Computed values

Formula, Space group, Case, Theory, Remark, Result
amorphous HfO2 with 6.7 F per nm², -, "surface Hf atom (bonded to 3 O and 3 F, and to Cl of the adsorbate; 2.7 Å below the adsorbate-free surface's top heavy atom) beside intact adsorbed TaCl5, coverage 0.84 per nm²", r2SCAN on r2SCAN+rVV10 geometries, "one small patch, and a learned potential made the glass; the surface is metastable, as it has a lower form", "Bader atomic charge q(Hf) in the electronic ground state 2.67 e; net Bader charge of the core-ionized hafnium atom, core-hole charge included 2.83 e"
RuAl, Pm-3m, Hf-for-Ru substitution, r²SCAN, -, q_Bader(Hf) 1.32 e; μ(Hf) 0 μ_B; trace of the relaxation volume tensor 9.9 Å^3; shortest hafnium-aluminum distance 2.79 Å; shortest hafnium-ruthenium distance 2.85 Å
β-Si3N4(0001) with 6.0 Si-H and 6.0 NH per nm², -, "Hf atom (bonded to H and 4 Cl) of intact adsorbed HfCl4, coverage = 0.67/nm2", r2SCAN on r2SCAN+rVV10 geometries, "less sure, as electrons probably drifted into a level that the hole pulls down", "net Bader charge of the core-ionized hafnium atom, core-hole charge included 2.29 e; increase in the adsorbate's Bader electron population with the core hole (an overestimate of the charge transfer) 0.17"
sandwich of non-crystalline HfO2 between TiN(111) slabs (oxygen content raised by 5.2 atoms per nm²), -, Hf atom (bonded to 7 O at 2.10 to 2.35 Å; 5.0 Å into the amorphous HfO2 from the electrode's outer plane) in a stack, r²SCAN, "one small model of the interface; the stack has a lower, rebuilt form", net atomic charge of Hf from Bader analysis of the ground state 2.47 e
clean (100) surface of TiN, -, "Hf atom (bonded to 10 C and 2 Cl) of intact adsorbed HfCp2Cl2, coverage = 0.86/nm2", r2SCAN on r2SCAN+rVV10 geometries, -, Bader atomic charge q(Hf) in the electronic ground state 2.07 e
Mo2N, I4_1/amd, Hf-for-Mo substitution, r²SCAN, -, q_Bader(Hf) 1.63 e; μ(Hf) 0 μ_B; trace of the relaxation volume tensor 4.0 Å^3; shortest hafnium-nitrogen distance 2.13 Å
clean (100) surface of MgO, -, "Hf atom (in a molecule with no bond to the surface; bonded to 3 N and 5 C) of intact adsorbed HfCp(NMe2)3, coverage = 0.71/nm2", r2SCAN on r2SCAN+rVV10 geometries, -, "Bader atomic charge q(Hf) in the electronic ground state 2.29 e; net Bader charge of the core-ionized hafnium atom, core-hole charge included 2.22 e; increase in the adsorbate's Bader electron population with the core hole (an overestimate of the charge transfer) 0.13"
clean Pt(111), -, "Hf atom (bonded to 4 N, and to 2 Pt of the surface) of intact adsorbed Hf(NMe2)4, coverage = 0.94/nm2", r2SCAN on r2SCAN+rVV10 geometries, -, "Bader atomic charge q(Hf) in the electronic ground state 2.31 e; net Bader charge of the core-ionized hafnium atom, core-hole charge included 2.24 e; increase in the adsorbate's Bader electron population with the core hole (an overestimate of the charge transfer) 0.83"
OH-terminated m-ZrO2(-111) (4.5 bridging OH nm⁻²), -, "Hf atom (bonded to O and 11 C, and to O of the surface) of intact adsorbed Hf(MeCp)2Me(OMe), coverage = 0.75/nm2", r2SCAN on r2SCAN+rVV10 geometries, -, "Bader atomic charge q(Hf) in the electronic ground state 2.27 e; net Bader charge of the core-ionized hafnium atom, core-hole charge included 2.15 e; increase in the adsorbate's Bader electron population with the core hole (an overestimate of the charge transfer) 0.18"
m-HfO2(010) sandwiched by Pt(111) electrodes, -, Hf atom (bonded to 6 O at 2.01 to 2.23 Å and 1 Pt at 3.43 Å; 2.2 Å from the defect's centre; 2.6 Å into the monoclinic HfO2(010) from the electrode's outer plane) at an O vacancy (4.1 Å into the monoclinic HfO2(010) from the electrode's outer plane) in a stack, r²SCAN, one small model of the interface; atoms move off their sites; the defect has rebonded away from its first site, net atomic charge of Hf from Bader analysis of the ground state 2.62 e; core-hole-induced increase in on-site electron occupation for bands within about 1 eV of EF 0.21
MoP, P-6m2, "Hf diffusion via vacancies, substitutional on the Mo site, paired with V_Mo", r²SCAN, a structure wasn't relaxed in its final electronic state, Bader atomic charge of hafnium in the transition-state configuration 1.66 e; local magnetic moment on Hf in the transition state 0.02 μ_B; relaxation volume at the saddle point 10.6 Å^3; nearest hafnium-phosphorus distance at the transition state 2.51 Å; nearest hafnium-molybdenum distance at the transition state 3.19 Å
wurtzite AlN, P63mc, "C on N's site next to Hf on Al's site, charge 0, atom: Hf with 1 C at 2.03 Å and 4 N at 2.05 to 2.93 Å, part of the defect", r²SCAN, -, ground-state q_Bader(Hf) 2.12 e
orthorhombic-phase Hf0.5Zr0.5O2 with TiN(111) top and bottom electrodes and 5.6 O atoms added per nm², -, Hf atom (bonded to 6 O at 2.05 to 2.37 Å and 1 N at 2.09 Å; bonded to the added N; 2.8 Å into the orthorhombic Hf0.5Zr0.5O2 from the electrode's outer plane that the polarization points towards) at interstitial N (1.5 Å outside the electrode's outer plane that the polarization points towards) in a stack, r²SCAN, one small model of the interface; the oxide has a head-to-head domain wall; includes a wider rearrangement of the stack, net atomic charge of Hf from Bader analysis of the ground state 2.60 e; core-hole-induced increase in on-site electron occupation for bands within about 1 eV of EF 0.57
bare Pnma-NiSi(010) (shortest cell edge along b), -, "Hf atom (bonded to 4 I, and to 3 Si and 4 Ni of the surface) of intact adsorbed HfI4, coverage = 0.89/nm2", r2SCAN on r2SCAN+rVV10 geometries, "the thin slab distorts; the surface is metastable, as it has a lower form; partly dissociated, with a bond stretched by over 18%; at best metastable, as a reacted form is lower", "Bader atomic charge q(Hf) in the electronic ground state 1.69 e; net Bader charge of the core-ionized hafnium atom, core-hole charge included 1.21 e; increase in the adsorbate's Bader electron population with the core hole (an overestimate of the charge transfer) 1.31"